HgCdSeTe [R3m]
functional: PBE
heat of formation: -0.36 eV/atom